MnPtNi2N (P4/mmm) was studied in PBEsol, where its near-Fermi-level density of states (DOS, window half-width ≈ 0.4 eV) equals 1.000 states/eV per atom, its polycrystalline shear modulus in the Voigt-Reuss-Hill approximation equals 87.92 GPa, its aggregate Young's modulus Y (VRH) equals 235.2 GPa, its elastic stiffness c11 equals 390.1 GPa, its elastic stiffness c12 equals 181.1 GPa and its elastic stiffness c13 equals 159.3 GPa.

Within rVV10, PtSnZr2Te8 (P3m1, no. 156) is found to have a near-Fermi-level density of states (DOS, window half-width ≈ 0.4 eV) of 0.420 states/eV per atom, a polycrystalline shear modulus in the Voigt-Reuss-Hill approximation of 15.09 GPa, an aggregate Young's modulus Y (VRH) of 39.66 GPa, an elastic stiffness c11 of 75.18 GPa, an elastic stiffness c12 of 27.97 GPa and an elastic stiffness c13 of 20.38 GPa.

CrTi5Se6 (P-31m, no. 162) was studied in r2SCAN (remark: doubtful: it relaxed to a cell whose proportions differ from the given one's by over 8%), where its near-Fermi-level density of states (DOS, window half-width ≈ 0.4 eV) equals 0.759 states/eV per atom, its spin polarization near EF equals 2.67 %, its largest atomic spin magnetic moment equals 3.834 μB and its mixing enthalpy with respect to P63/mmc TiSe and P63/mmc CrSe equals -2.554 meV/atom.

B2 ZrRu (Pm-3m) was studied in rSCAN, where its near-Fermi-level density of states (DOS, window half-width ≈ 0.4 eV) equals 0.320 states/eV per atom.

Within HSE06, Ni3Pt3Co3W2Mn (P-1, no. 2) is found to have a near-Fermi-level density of states (DOS, window half-width ≈ 0.4 eV) of 0.439 states/eV per atom, a spin polarization near EF of 30.62 % and a largest atomic spin magnetic moment of 4.191 μB.

Co2HfGe2 (I4/mmm) was studied in PBEsol, where its near-Fermi-level density of states (DOS, window half-width ≈ 0.4 eV) equals 0.676 states/eV per atom and its maximum phonon frequency at Γ (simulation cell) equals 357.4 1/cm.

Within GAM, Pb3ZrLa4O4 (I4mm, no. 107) is found to have a near-Fermi-level density of states (DOS, window half-width ≈ 0.4 eV) of 0.610 states/eV per atom.

Ga4Ir3Ru (Im-3m, no. 229) was studied in LDA, where its near-Fermi-level density of states (DOS, window half-width ≈ 0.4 eV) equals 0.200 states/eV per atom, its polycrystalline shear modulus in the Voigt-Reuss-Hill approximation equals 101.2 GPa, its aggregate Young's modulus Y (VRH) equals 269.3 GPa, its maximum phonon frequency at Γ (simulation cell) equals 255.6 1/cm, its mixing enthalpy with respect to Pm-3m IrGa and Pm-3m RuGa equals -57.32 meV/atom and its VRH Poisson's ratio equals 0.330.

Within GAM, Zn2Ag2Cu2Y (Imm2, no. 44) is found to have a near-Fermi-level density of states (DOS, window half-width ≈ 0.4 eV) of 0.459 states/eV per atom and a mixing enthalpy with respect to I4/mmm YCu4Zn2 and I4/mmm YAg4Zn2 of 29.77 meV/atom.

Within vdW-DF3-opt2, Sr2Zn4AlGaGe2 (Amm2) is found to have a near-Fermi-level density of states (DOS, window half-width ≈ 0.4 eV) of 0.244 states/eV per atom and a mixing enthalpy with respect to I4mm SrZn2GaGe and I4mm SrZn2AlGe of 1.600 meV/atom.

ZrTe (P-6m2) was studied in r2SCAN+rVV10, where its near-Fermi-level density of states (DOS, window half-width ≈ 0.4 eV) equals 0.225 states/eV per atom.

Within LDA, TaPSe (Immm, no. 71) is found to have a near-Fermi-level density of states (DOS, window half-width ≈ 0.4 eV) of 0.431 states/eV per atom.